PBEsol+U, on the crystal relaxed again in that predicts that ZnCr2O4 (space group Fd-3m) has a highest vibrational frequency at Γ including longitudinal-transverse optical splitting of 689 cm^-1.

r²SCAN+D4 gives orthorhombic Al2W3O12 a highest vibrational frequency at Γ including longitudinal-transverse optical splitting of 1065 cm^-1.

HSEsol predicts that wittichenite BiCu3S3 has a highest vibrational frequency at Γ including longitudinal-transverse optical splitting of 358 cm^-1.

RPBE predicts that perovskite KCoF3 has a highest vibrational frequency at Γ including longitudinal-transverse optical splitting of 419 cm^-1.

rev-vdW-DF2 predicts that HgCr2S4 (space group Fd-3m) (remark: the same as without the splitting, since it is a metal in rev-vdW-DF2) has a highest vibrational frequency at Γ including longitudinal-transverse optical splitting of 370 cm^-1.

BLYP predicts that alpha-Sn (space group Fd-3m, cubic) (remark: the same as without the splitting, since it has no polar mode) has a highest vibrational frequency at Γ including longitudinal-transverse optical splitting of 158 cm^-1. Experimentally, Sn (Fd-3m) has a zone-centre LO phonon of 6 THz (α (diamond type)).

rev-vdW-DF2 gives Ta4AlC3 (space group P6_3/mmc, hexagonal) (remark: the same as without the splitting, since it is a metal in rev-vdW-DF2) a highest vibrational frequency at Γ including longitudinal-transverse optical splitting of 713 cm^-1.

BEEF-vdW gives V2AlC MAX phase (space group P63/mmc) (remark: the same as without the splitting, since it is a metal in BEEF-vdW) a highest vibrational frequency at Γ including longitudinal-transverse optical splitting of 692 cm^-1.

PET-OMAD, harmonic, on a structure that the potential relaxed and DFT didn't gives diamond cubic Si (remark: the same as without the splitting, since it has no polar mode) a highest vibrational frequency at Γ including longitudinal-transverse optical splitting of 506 cm^-1. As measured, it has a zone-centre LO phonon of 508 cm⁻¹ (diamond, 290 K).

rev-vdW-DF2 predicts that B1 YbTe (remark: the same as without the splitting, since it is a metal in rev-vdW-DF2) has a highest vibrational frequency at Γ including longitudinal-transverse optical splitting of 120 cm^-1. When YbTe (Fm-3m) is measured, the zone-centre LO phonon is 145 cm⁻¹ (IR).

revPBE predicts that beta-K2CrO4 (remark: it relaxed far from the starting structure) has a highest vibrational frequency at Γ including longitudinal-transverse optical splitting of 928 cm^-1.

GGA-PBE predicts that cubic perovskite RbCoF3 has a highest vibrational frequency at Γ including longitudinal-transverse optical splitting of 412 cm^-1.